{"compound": "trigonal Sc3Fe5Co", "space_group": "P-3m1", "system": "(02-21) surface plane", "method": "r2SCAN meta-GGA", "surface energy [J/m²]": 2.13}
{"compound": "cubic Ca3Pt4Ge13", "space_group": "Pm-3n", "system": "(110) surface plane", "method": "r2SCAN meta-GGA", "surface energy [J/m²]": 0.60}
{"compound": "hexagonal Zr3Ir3SiP2", "space_group": "P-62m", "system": "(11-20) surface plane", "method": "DFT (PBEsol)", "surface energy [J/m²]": 2.21}
{"compound": "orthorhombic dimanganese boride", "space_group": "Fddd", "system": "(115) surface plane", "method": "r2SCAN meta-GGA", "surface energy [J/m²]": 2.79}
{"compound": "orthorhombic LaIr2InN", "space_group": "Cmcm", "system": "(010) surface plane", "method": "r2SCAN meta-GGA", "surface energy [J/m²]": 1.16}
{"compound": "cubic antiperovskite La3AlN", "system": "(110) surface plane", "method": "r2SCAN meta-GGA", "surface energy [J/m²]": 0.98}
{"compound": "tetragonal Y5Ir4Ge10", "space_group": "P4/mbm", "system": "(210) surface plane", "method": "r2SCAN meta-GGA", "surface energy [J/m²]": 1.42}
{"compound": "rhombohedral Cr(HF2)3", "space_group": "R-3", "system": "(11-20) surface plane", "method": "r2SCAN+U+rVV10", "surface energy [J/m²]": 0.55}